First-principles data

r2SCANh gives Sr24BiSb7(BO3)8 (P-3m1, #164) a calculated band gap Eg of 2.99 eV.
hybrid DFT (HSE06) gives Ca4Zr3TiO12 (P-1, #2) an E_form of -3.37 eV/atom.
DFT (r2SCAN) gives SrLaAgS3 (Pnma, #62) a modulus of elasticity in shear of 29 GPa and a Young's modulus of 76 GPa.
DFT (r2SCAN) predicts that Fe7Co24Sb (Pm-3m, #221) has a calculated band gap Eg of 0.00 eV.